V12CuGe3 in Pmmm, neutral V vacancy (site 3 of 5), 32-atom cell by GAM -> DOS near EF (about ±0.4 eV) 1.252 states/eV per atom
tetragonal CaY2InN in P4/mmm by HSE06 -> formation energy per atom -1.04 eV atom⁻¹
Ti2MoAl3, (100) slab, roughly 8 angstroms thick, using the ordered phase's crystallographic axes, outermost aluminum atoms replaced by silicon by r2SCAN -> work function φ 3.69 eV
monoclinic La5P4S in C2/m, As replacing P (AsP) (site 1 of 2), 1 out of 12 by r2SCAN -> DOS near EF (about ±0.4 eV) 0.232 states/eV per atom
hexagonal Hf6MnP2 in P-62m by HSE06 -> DOS near EF (about ±0.4 eV) 0.411 states/eV per atom, degree of spin polarisation around EF 1.42 %, largest atomic spin magnetic moment 2.933 μB
orthorhombic WPt5 in Cmmm, (010) face, t_film = 17.6 Å by r2SCAN -> DOS near EF (about ±0.2 eV) 0.983 states/eV per atom
Sc4Cu2GaAl in R-3m, Si substituting for Al, 1 in 4 by PBEsol -> DOS near EF (about ±0.4 eV) 0.741 states/eV per atom
tetragonal Ti3MoC4 in I4/mmm, (100) face, t_film = 8.6 Å by HSE06 -> DOS near EF (about ±0.2 eV) 0.174 states/eV per atom